Calculated properties

crystal; space group; case; functional; remark; result
CaRbCsClI3; Imm2; -; DFT (r2SCAN); -; maximum zone-centre vibrational frequency of the computational cell 272.4 cm^-1
SnAl2GaCo4; Pmmm; -; hybrid DFT (HSE06); doubtful; maximum zone-centre vibrational frequency of the computational cell 304.9 cm^-1
SiO2; I-42d; -; GAM; -; maximum zone-centre vibrational frequency of the computational cell 1114 cm^-1
KRb3Li2Bi2; Pm; -; DFT (r2SCAN); -; "maximum zone-centre vibrational frequency of the computational cell 415.6 cm^-1; excess enthalpy over a mechanical mixture of Cmcm Rb2LiBi and Cmcm K2LiBi 2.332 meV/atom"
CuGaSeTe; I212121; -; PET-OMAD-S (machine-learned potential); -; maximum zone-centre vibrational frequency of the computational cell 217.8 cm^-1
MnRb2I4; I4/mmm; biaxially strained by -1.5% in the (001) plane; MACE-MPA-0 (machine-learned potential); -; "maximum zone-centre vibrational frequency of the computational cell 156.7 cm^-1; strain energy Es 2.021 meV/atom; average in-plane stress (tensile positive) -0.484 GPa"
ordered Ta0.5Nb0.5Au4; Cmmm; -; SevenNet-0 (machine-learned potential); doubtful: it relaxed to a cell whose proportions differ from the given one's by over 8%; "maximum zone-centre vibrational frequency of the computational cell 177.8 cm^-1; excess enthalpy over a mechanical mixture of I4/mmm TaAu4 and I4/mmm NbAu4 -0.849 meV/atom"
ordered Cs0.5Rb0.5Cd0.5Zn0.5F3; F-43m; -; AM05; -; "maximum zone-centre vibrational frequency of the computational cell 456.6 cm^-1; excess enthalpy over a mechanical mixture of Fm-3m Rb2CdZnF6 and Fm-3m Cs2CdZnF6 1.842 meV/atom"
HgZnMgCl6; Cm; -; r2SCAN+D3(BJ); -; "maximum zone-centre vibrational frequency of the computational cell 316.2 cm^-1; excess enthalpy over a mechanical mixture of C2/m MgHg2Cl6 and C2/m MgZn2Cl6 7.905 meV/atom"
AlInGa2O4F4; Amm2; -; hybrid DFT (HSE06); -; "maximum zone-centre vibrational frequency of the computational cell 752.1 cm^-1; excess enthalpy over a mechanical mixture of P3m1 AlGa3O4F4 and P3m1 AlIn3O4F4 32.49 meV/atom"
CeZrPd2Sb2; C2/m; +3% uniaxial strain along [11-20], other dimensions held; SevenNet-l3i5 (machine-learned potential); -; "maximum zone-centre vibrational frequency of the computational cell 158.8 cm^-1; strain energy Es 9.823 meV/atom; uniaxial stress (tension positive) 4.532 GPa"
Cu2TlKBr4; I222; -; DFT (LDA); -; maximum zone-centre vibrational frequency of the computational cell 307.2 cm^-1